| crystal | space group | system | method | formation enthalpy [eV atom⁻¹] | expt. |
|---|---|---|---|---|---|
| Ag8 Al8 O1 S15 | C2 | non-spin-polarized | DFT (r2SCAN) | -0.98 | - |
| ThTi2O6 | C2/c | - | hybrid DFT (HSE06) | -3.48 | ThTi2O6 (monoclinic (thorutite), C2/m): formation enthalpy = -3095 kJ/mol (298 K) |
| Ba1 Dy2 Te4 | Pnma | - | DFT (r2SCAN) | -1.84 | - |
| Ba3 Ga3 N5 | C2/c | - | DFT (r2SCAN) | -0.70 | - |
| B3 Ni1 Rh3 | Pnma | - | DFT (r2SCAN) | -0.29 | - |
| B2 Os1 W2 | Pnnm | - | DFT (r2SCAN) | -0.27 | - |
| SrCaLa8Si6O26 | P3 | - | DFT (r2SCAN) | -3.57 | - |
| C3 Ga2 V5 | R-3m | - | DFT (r2SCAN) | -0.60 | - |
| Cu2MgGeTe4 | I-42m | - | DFT (r2SCAN) | -0.34 | - |
| Br4 Ge1 Mn1 | C2/m | - | r2SCAN+rVV10 | -0.88 | - |
| Ni2 Ti1 | I4/mmm | - | DFT (r2SCAN) | -0.38 | - |
| Fe1 Te31 Zr32 | Cm | - | DFT (r2SCAN) | -0.95 | - |
| Hf15 Rh1 Si16 | Cm | - | DFT (r2SCAN) | -0.80 | - |
| Na2Ni(CN)4·3H2O | P-1 | - | DFT (r2SCAN) | -0.55 | - |
| Ca3 Cl8 Tl2 | C2/m | - | DFT (r2SCAN) | -2.25 | - |
| Al2 Ge1 Mg1 N4 | Pmn21 | - | hybrid DFT (HSE06) | -1.06 | - |
| Ge3 Ti2 | Cmce | - | DFT (r2SCAN) | -0.41 | - |
| Mg1 O4 Sc2 | Fd-3m | - | hybrid DFT (HSE06) | -3.43 | - |
| Cu1 Gd2 Na1 S4 | Cmcm | - | DFT (r2SCAN) | -1.83 | - |
| Ga1 N1 Zr2 | P63/mmc | - | DFT (r2SCAN) | -1.27 | - |
| T′-La2CuO4 | I4/mmm | - | r2SCAN+rVV10 | -2.93 | - |
| La4 N5 Th1 | I4/m | - | DFT (r2SCAN) | -1.62 | - |
| ordered Mg0.25Cd0.75S | P-4m2 | - | DFT (r2SCAN) | -1.02 | - |
| Bi2Si3O9 | P63/m | - | r2SCANh | -2.46 | - |